Relaxed structures from a DFT study of N on P's site at the In core of the 30° Shockley partial in InP (F-43m)

They can include metastable forms and reference structures, such as a clean host or a free molecule. Learned potentials proposed many of the starting structures, and made any amorphous part.

The defect in the dipole's cell (In288NP287), relaxed in r2SCAN:
576
Lattice="22.3452 -20.4671 0.9988 21.172 20.4671 -0.9253 0 0 16.707" pbc="T T T"
P 13.005 9.794 -0.405
In 27.554 7.215 -0.265
P 27.515 9.772 -0.259
In 15.433 10.641 -0.277
In 29.912 10.634 -0.342
P 15.462 13.204 -0.253
P 17.896 6.39 -0.227
P 25.147 6.372 -0.198
In 20.317 7.227 -0.191
P 20.285 9.783 -0.206
In 22.7 10.627 -0.203
P 22.699 13.184 -0.161
In 17.889 14.044 -0.17
In 25.106 14.033 -0.197
In 25.228 3.817 -0.134
P 17.961 16.602 -0.075
P 25.129 16.589 -0.112
In 20.383 17.471 -0.053
In 15.861 0.443 0.035
In 22.944 0.413 0.026
P 13.523 -0.48 0.141
In 28.003 -2.977 0.236
In 13.55 -3.036 0.294
P 30.53 -7.223 0.392
P 32.983 -3.734 0.373
In 11.178 -6.571 0.485
In 32.949 -6.315 0.484
P 11.227 -4.054 0.496
P 8.739 -7.29 0.621
In 6.346 -3.01 0.74
In 35.423 -2.932 0.86
P 6.391 -0.445 0.875
In 4.056 0.467 0.997
P 42.953 -0.437 1.104
In 40.556 0.427 1.172
P 4.399 3.003 1.247
P 35.629 -0.409 1.296
In 6.853 3.833 1.307
P 6.918 6.39 1.421
In 35.912 3.871 1.52
P 35.962 6.427 1.548
P 9.975 -0.638 1.634
P 33.51 3.099 1.554
In 9.357 7.208 1.617
In 31.178 7.221 1.646
P 11.893 2.923 1.72
P 31.144 9.782 1.707
In 11.793 10.676 1.665
In 14.305 3.828 1.846
In 28.89 3.82 1.837
P 14.245 6.386 1.765
P 28.776 6.377 1.809
P 16.652 9.792 1.824
In 26.314 10.622 1.837
P 26.473 2.973 1.939
P 21.529 6.376 1.904
In 16.67 7.233 1.852
In 23.942 7.221 1.892
P 23.905 9.778 1.883
In 19.075 10.634 1.882
P 19.09 13.192 1.922
P 26.306 13.179 1.876
In 21.506 14.045 1.938
P 31.265 -0.456 1.978
P 19.19 2.977 1.955
In 21.605 3.821 1.971
P 21.563 16.603 2.032
In 23.974 17.467 2.004
P 24.18 -0.44 2.112
In 12.245 0.411 2.144
In 19.351 0.427 2.136
In 26.58 0.419 2.076
In 21.899 -16.622 2.24
P 16.949 -0.427 2.186
P 19.481 -17.477 2.272
P 21.993 -14.064 2.332
In 24.411 -13.214 2.34
In 21.996 -6.393 2.339
P 21.932 -3.837 2.263
In 17.103 -2.982 2.299
In 24.347 -2.991 2.27
In 33.514 0.663 2.312
In 17.188 -13.198 2.398
P 24.44 -10.655 2.371
P 17.199 -10.642 2.426
In 19.607 -9.796 2.376
In 26.861 -9.809 2.417
P 19.584 -7.239 2.358
P 26.855 -7.25 2.385
In 14.752 -6.41 2.447
P 14.709 -3.851 2.408
P 29.234 -3.84 2.358
In 31.653 -2.95 2.395
In 29.277 -6.396 2.461
In 9.963 -3.105 2.479
P 31.725 -10.683 2.561
In 12.373 -9.828 2.563
P 12.357 -7.277 2.608
P 34.162 -7.216 2.601
In 7.535 -6.441 2.717
In 36.598 -6.4 2.832
P 7.56 -3.888 2.778
In 7.822 0.428 2.806
P 36.66 -3.843 2.931
In 39.105 -3.009 3.024
P 2.967 -0.439 3.104
P 39.37 -0.461 3.246
In 0.577 0.435 3.166
In 36.979 0.37 3.363
P 8.13 2.929 3.38
P 37.089 2.955 3.572
In 10.589 3.726 3.746
In 32.387 3.963 3.716
P 10.582 6.311 3.728
In 34.779 7.263 3.654
P 32.355 6.494 3.766
In 13 7.216 3.835
P 13.004 9.789 3.774
In 29.939 10.63 3.808
P 30.045 2.958 3.943
In 27.572 7.225 3.904
P 27.533 9.782 3.911
In 15.43 10.639 3.905
P 15.453 13.202 3.936
P 15.531 2.973 3.972
In 17.961 3.82 4.03
In 25.25 3.819 4.024
P 17.89 6.378 3.953
P 25.164 6.375 3.973
In 20.313 7.222 3.988
P 20.288 9.781 3.972
In 22.704 10.631 3.976
P 22.715 13.192 4.015
In 17.879 14.043 4.014
In 25.126 14.047 3.98
In 30.129 0.38 4.107
P 22.839 2.972 4.06
P 17.941 16.6 4.121
P 25.189 16.611 4.064
In 20.361 17.464 4.131
P 27.737 -0.454 4.2
P 20.589 -0.435 4.21
In 15.664 0.427 4.237
In 22.985 0.42 4.193
P 23.108 -17.472 4.328
In 25.533 -16.614 4.338
In 20.724 -2.988 4.346
In 18.305 -16.629 4.393
P 25.621 -14.057 4.433
In 20.79 -13.21 4.429
P 23.207 -7.244 4.436
In 18.379 -6.394 4.449
P 18.321 -3.839 4.38
P 25.565 -3.847 4.379
In 27.985 -2.996 4.42
P 13.223 -0.436 4.369
P 18.383 -14.066 4.471
In 28.047 -13.21 4.501
P 20.811 -10.65 4.462
P 28.088 -10.648 4.517
In 16.001 -9.8 4.525
In 23.225 -9.802 4.457
P 15.977 -7.248 4.518
In 25.627 -6.403 4.462
P 32.989 -3.73 4.544
In 13.477 -2.988 4.475
P 13.604 -10.66 4.618
In 30.516 -9.796 4.63
P 30.532 -7.224 4.569
In 11.115 -6.365 4.669
In 32.952 -6.312 4.661
P 11.059 -3.772 4.689
P 8.739 -7.278 4.787
In 6.434 -3.004 4.91
In 35.453 -2.968 5.027
P 6.734 -0.442 5
In 4.287 0.427 5.14
In 33.595 0.665 5.115
P 42.875 -0.443 5.298
In 40.484 0.428 5.382
P 4.431 2.983 5.413
P 35.832 -0.469 5.495
In 6.873 3.816 5.464
P 6.928 6.379 5.585
In 35.944 3.898 5.674
P 35.978 6.446 5.736
P 33.553 3.122 5.823
In 9.36 7.207 5.786
In 11.793 10.677 5.841
P 11.841 2.888 5.926
P 14.23 6.363 5.946
In 31.149 7.286 5.876
P 31.135 9.83 5.9
In 14.275 3.797 6.034
In 28.835 3.824 6.02
P 28.767 6.383 5.991
In 16.659 7.22 6.028
P 16.648 9.782 6.002
In 26.321 10.611 6.012
P 19.208 2.979 6.128
P 26.437 2.967 6.128
In 21.627 3.82 6.145
P 21.537 6.375 6.079
In 23.952 7.214 6.065
P 23.91 9.771 6.058
In 19.072 10.628 6.057
P 19.093 13.187 6.096
P 26.304 13.167 6.057
In 21.508 14.044 6.109
P 31.481 -0.377 6.185
P 21.57 16.603 6.199
In 23.98 17.477 6.161
P 16.974 -0.434 6.282
P 24.162 -0.444 6.306
In 19.37 0.428 6.271
In 26.556 0.414 6.28
In 21.912 -16.617 6.431
P 21.929 -3.837 6.45
P 19.502 -17.48 6.475
P 21.995 -14.058 6.512
In 24.409 -13.2 6.52
P 24.444 -10.642 6.548
P 19.583 -7.235 6.543
In 21.995 -6.393 6.521
P 14.712 -3.856 6.535
P 29.261 -3.815 6.531
In 17.105 -2.987 6.455
In 24.342 -2.994 6.453
In 17.207 -13.188 6.573
P 17.204 -10.634 6.611
In 19.611 -9.791 6.557
In 26.867 -9.797 6.597
P 26.866 -7.236 6.562
In 14.76 -6.411 6.605
In 29.291 -6.377 6.636
In 31.683 -2.903 6.569
In 12.103 0.402 6.564
P 31.726 -10.685 6.736
In 12.379 -9.828 6.698
P 12.362 -7.278 6.697
P 34.158 -7.215 6.78
In 7.536 -6.471 6.902
In 9.927 -3.106 6.918
In 36.591 -6.395 7.024
P 7.531 -3.919 6.997
P 36.638 -3.837 7.139
In 39.078 -2.991 7.214
P 2.998 -0.427 7.194
In 7.68 0.446 7.232
In 0.6 0.436 7.285
P 39.292 -0.438 7.471
In 36.897 0.456 7.625
P 8.086 2.966 7.58
P 9.931 -0.631 7.742
P 37.088 3.011 7.76
In 34.768 7.286 7.837
In 10.558 3.747 7.942
In 32.377 3.923 7.941
P 10.573 6.326 7.908
P 32.358 6.47 7.947
In 12.996 7.222 8.012
P 13.004 9.795 7.95
In 29.923 10.616 8.014
P 15.561 2.978 8.143
P 30.019 3.002 8.126
P 17.899 6.39 8.127
In 27.566 7.208 8.096
P 20.288 9.782 8.147
P 27.522 9.765 8.096
In 15.432 10.64 8.083
In 22.703 10.626 8.149
P 15.461 13.204 8.115
In 30.209 0.455 8.23
P 22.838 2.969 8.25
In 17.977 3.838 8.197
In 25.253 3.814 8.228
P 25.157 6.369 8.159
In 20.32 7.226 8.161
P 22.701 13.183 8.191
In 17.887 14.047 8.186
In 25.109 14.031 8.154
P 25.131 16.587 8.24
P 17.957 16.605 8.285
In 20.381 17.472 8.303
P 20.545 -0.429 8.396
P 27.809 -0.431 8.353
In 15.861 0.443 8.388
In 22.953 0.415 8.382
P 23.119 -17.474 8.511
In 25.545 -16.616 8.504
In 20.707 -2.982 8.525
P 13.523 -0.48 8.494
In 18.32 -16.619 8.584
P 25.625 -14.059 8.601
In 20.796 -13.205 8.61
P 20.818 -10.646 8.64
In 23.231 -9.797 8.636
P 23.217 -7.239 8.613
In 18.366 -6.387 8.629
In 25.636 -6.393 8.639
P 18.299 -3.829 8.56
P 25.582 -3.836 8.554
In 13.55 -3.036 8.648
In 28.002 -2.978 8.59
P 18.39 -14.058 8.653
In 28.054 -13.222 8.669
P 28.089 -10.656 8.692
In 15.988 -9.791 8.703
P 15.958 -7.234 8.7
P 30.528 -7.227 8.746
P 32.97 -3.737 8.725
P 13.578 -10.625 8.797
In 30.515 -9.8 8.806
In 11.179 -6.573 8.837
In 32.946 -6.316 8.84
P 11.228 -4.055 8.849
P 8.744 -7.304 8.975
In 6.349 -3.014 9.091
In 35.404 -2.914 9.215
P 6.392 -0.448 9.227
In 4.058 0.467 9.35
P 42.946 -0.436 9.461
In 40.548 0.428 9.531
P 4.401 3.003 9.602
P 35.594 -0.381 9.664
In 6.854 3.834 9.661
P 6.919 6.391 9.776
In 35.925 3.893 9.869
P 35.969 6.446 9.911
P 9.976 -0.64 9.986
In 9.358 7.21 9.972
In 11.794 10.682 10.02
P 11.893 2.923 10.071
P 33.511 3.193 10.07
P 14.245 6.386 10.117
In 31.171 7.242 10.075
P 31.143 9.798 10.092
In 14.305 3.828 10.197
P 28.776 6.379 10.185
In 16.671 7.232 10.205
In 23.944 7.22 10.244
P 16.654 9.79 10.179
P 23.908 9.777 10.235
In 19.076 10.634 10.234
In 26.317 10.621 10.189
P 26.308 13.178 10.228
P 19.192 2.977 10.307
P 26.479 2.973 10.324
In 21.608 3.821 10.321
In 28.893 3.822 10.267
P 21.531 6.376 10.257
P 19.092 13.192 10.275
In 21.508 14.044 10.289
P 31.289 -0.437 10.371
In 26.599 0.418 10.434
P 21.565 16.603 10.384
In 23.976 17.467 10.355
P 16.949 -0.426 10.539
P 24.194 -0.436 10.467
In 12.245 0.411 10.497
In 19.351 0.427 10.488
In 21.905 -16.621 10.615
P 21.936 -3.833 10.618
In 24.351 -2.988 10.626
P 19.489 -17.479 10.675
P 21.995 -14.063 10.692
In 17.197 -13.188 10.748
In 24.412 -13.212 10.697
P 24.442 -10.652 10.727
In 19.611 -9.791 10.729
P 19.587 -7.235 10.712
P 26.858 -7.245 10.74
In 21.999 -6.389 10.694
P 29.237 -3.832 10.712
In 17.104 -2.98 10.653
In 33.506 0.738 10.713
P 17.204 -10.634 10.779
In 26.863 -9.805 10.772
In 14.753 -6.407 10.802
In 29.28 -6.39 10.814
P 14.71 -3.849 10.763
In 9.964 -3.106 10.831
In 31.656 -2.94 10.752
P 31.726 -10.681 10.917
In 12.376 -9.824 10.918
P 12.358 -7.272 10.963
P 34.161 -7.209 10.958
In 7.537 -6.444 11.067
P 7.561 -3.891 11.13
In 36.591 -6.376 11.191
In 7.823 0.428 11.157
P 36.64 -3.812 11.296
In 39.092 -3.001 11.378
P 2.969 -0.439 11.457
In 0.579 0.436 11.518
P 39.345 -0.452 11.603
In 36.957 0.391 11.731
P 8.133 2.929 11.732
P 37.009 2.969 11.969
In 34.774 7.275 12.019
In 10.591 3.727 12.099
P 10.584 6.312 12.082
P 13.006 9.791 12.126
P 32.369 6.463 12.179
In 13.001 7.217 12.188
In 29.931 10.648 12.179
P 15.53 2.972 12.324
In 32.501 3.925 12.336
P 17.89 6.377 12.305
P 25.158 6.378 12.331
In 20.312 7.223 12.339
In 27.564 7.232 12.271
P 20.288 9.781 12.323
P 27.528 9.789 12.27
In 15.431 10.644 12.256
In 22.704 10.632 12.327
P 15.454 13.208 12.283
In 25.126 14.049 12.331
P 22.828 2.971 12.416
P 30.109 2.973 12.362
In 17.959 3.819 12.38
In 25.234 3.821 12.388
P 22.716 13.192 12.367
In 17.881 14.046 12.365
P 25.19 16.612 12.415
In 22.982 0.419 12.542
In 30.145 0.395 12.502
P 17.941 16.603 12.468
In 20.361 17.465 12.482
P 20.587 -0.437 12.561
P 27.753 -0.446 12.564
In 15.663 0.427 12.59
P 23.117 -17.473 12.694
In 25.54 -16.612 12.697
P 18.321 -3.841 12.734
P 25.572 -3.843 12.735
In 20.723 -2.989 12.701
P 13.223 -0.435 12.723
In 18.249 -16.632 12.776
P 18.371 -14.071 12.827
P 25.624 -14.055 12.789
In 20.781 -13.214 12.786
P 20.807 -10.653 12.817
In 23.222 -9.802 12.812
P 23.209 -7.243 12.79
In 18.379 -6.396 12.804
In 25.63 -6.399 12.818
In 13.477 -2.987 12.83
In 27.993 -2.988 12.779
In 28.049 -13.207 12.856
P 28.09 -10.644 12.872
In 16.003 -9.802 12.881
P 15.977 -7.25 12.874
P 30.534 -7.215 12.923
P 32.982 -3.717 12.902
P 13.603 -10.653 12.975
In 30.517 -9.79 12.985
In 11.115 -6.362 13.024
In 32.952 -6.302 13.018
P 11.059 -3.769 13.043
P 8.736 -7.264 13.148
In 6.435 -3.003 13.261
In 35.422 -2.902 13.385
P 6.736 -0.442 13.352
In 4.289 0.427 13.491
In 33.58 0.978 13.534
P 42.874 -0.442 13.648
In 40.483 0.429 13.728
P 4.438 2.982 13.767
In 6.878 3.817 13.818
P 35.75 -0.384 13.858
P 6.931 6.38 13.938
In 35.672 3.818 14.046
N 33.573 3.162 14.126
P 35.924 6.38 14.092
In 9.363 7.209 14.139
In 11.795 10.68 14.194
P 11.841 2.888 14.28
P 14.231 6.363 14.299
P 28.766 6.387 14.35
In 31.153 7.296 14.255
P 31.131 9.837 14.263
In 14.275 3.797 14.387
In 28.823 3.824 14.394
P 21.53 6.376 14.432
In 16.659 7.22 14.38
In 23.942 7.219 14.418
P 16.649 9.782 14.351
P 23.904 9.775 14.412
In 19.072 10.628 14.409
In 26.313 10.618 14.367
P 19.094 13.187 14.446
P 26.3 13.173 14.412
P 19.197 2.977 14.481
P 26.426 2.969 14.485
In 21.612 3.821 14.497
In 21.509 14.044 14.461
P 21.572 16.603 14.549
In 23.982 17.477 14.513
P 16.971 -0.436 14.635
P 31.537 -0.297 14.57
In 19.367 0.426 14.623
In 26.54 0.415 14.629
P 24.15 -0.448 14.657
P 19.488 -17.48 14.829
In 21.901 -16.615 14.784
P 21.925 -3.845 14.803
In 17.104 -2.989 14.809
In 24.339 -2.998 14.807
P 21.992 -14.058 14.866
In 17.162 -13.236 14.927
In 24.408 -13.198 14.873
P 24.447 -10.639 14.902
In 19.592 -9.812 14.91
P 19.575 -7.251 14.896
P 26.877 -7.224 14.916
In 21.988 -6.402 14.875
P 14.711 -3.857 14.889
P 29.29 -3.782 14.887
In 31.717 -2.845 14.933
In 12.104 0.403 14.919
P 17.184 -10.671 14.964
In 26.871 -9.788 14.951
In 14.759 -6.413 14.959
In 29.303 -6.353 14.991
P 31.729 -10.682 15.089
In 12.376 -9.826 15.056
P 12.361 -7.277 15.052
P 34.161 -7.212 15.131
In 7.529 -6.458 15.258
In 9.927 -3.104 15.272
In 36.591 -6.38 15.365
P 7.529 -3.909 15.352
P 36.636 -3.818 15.469
P 3 -0.427 15.545
In 39.081 -2.99 15.562
In 0.602 0.436 15.634
In 7.68 0.446 15.586
P 39.303 -0.439 15.818
P 8.088 2.966 15.935
In 36.91 0.443 15.967
In 32.545 3.768 15.987
P 9.931 -0.629 16.098
P 37.002 3.004 16.073
In 34.75 7.278 16.183
In 10.56 3.747 16.296
P 10.574 6.326 16.261
P 32.384 6.352 16.253
P 30.108 3.008 16.429
In 12.997 7.221 16.365
P 15.558 2.977 16.497
In 30.165 0.462 16.571
P 22.82 2.967 16.599
In 17.974 3.838 16.552
P 20.538 -0.433 16.748
P 27.781 -0.434 16.702
P 23.123 -17.475 16.854
In 18.251 -16.624 16.907
In 25.549 -16.615 16.853
P 18.296 -3.835 16.913
P 25.582 -3.838 16.906
In 20.704 -2.986 16.878
P 18.372 -14.067 17.004
P 25.626 -14.058 16.953
In 20.782 -13.213 16.96
In 28.056 -13.221 17.021
P 20.811 -10.653 16.992
P 28.09 -10.655 17.044
In 23.225 -9.801 16.988
P 23.215 -7.243 16.965
In 18.362 -6.394 16.981
In 25.634 -6.394 16.991
In 15.983 -9.803 17.055
P 15.955 -7.244 17.052
P 13.573 -10.634 17.151
In 30.516 -9.798 17.157
